First-principles data

Task: estimate the r2SCAN result for B in place of Si at the Σ3 (112)[1-10] symmetric tilt boundary of CaF2-structure CoSi2 (solute swapped for a Si atom 2.2 Å from the plane of the boundary, one per 1.04 nm² of boundary area) (remark: not checked against measurements).
Answer: E_seg relative to a substitutional site in bulk CoSi2 (negative if bound) -0.41 eV